Simulation summary

When tetragonal cadmium silicon arsenide (110) deposited on cubic germanium (110) is calculated with r2SCAN+rVV10 (remark: not checked against measurements), the valence band step from Ge to CdSiAs2 is -0.76 eV and the conduction band step from Ge to CdSiAs2 is -0.01 eV.
We ran r2SCAN+rVV10 with HSE06 band edges on Pca21 HfO2(110) on F-43m GaAs(110) and found that its valence band step from GaAs to HfO2 is -3.61 eV and its conduction band step from GaAs to HfO2 is 1.13 eV. In the lab, the interface of GaAs with HfO2 shows a valence band offset of 2.59 eV (GaAs's edge is the higher, film, HR-XPS core-level). In the lab, the interface of HfO2 with GaAs shows a conduction band offset of 1.9 eV (in size).
When palmierite-type Ba3P2O8 (0001) deposited on palmierite-type barium orthovanadate (0001) is calculated with r2SCAN+rVV10 with HSE06 band edges, the valence band step from Ba3V2O8 to Ba3P2O8 is 0.00 eV and the conduction band step from Ba3V2O8 to Ba3P2O8 is 1.72 eV.
We ran r2SCAN+rVV10 with HSE06 band edges on P4/n SrBr2(001) on F-43m SiGe(110) and found that its valence band step from SiGe to SrBr2 is -2.77 eV and its conduction band step from SiGe to SrBr2 is 1.73 eV.